DD-r2SCANH with spin-orbit coupling run on BaScF5 (C2/c) finished: calculated energy gap = 11.32 eV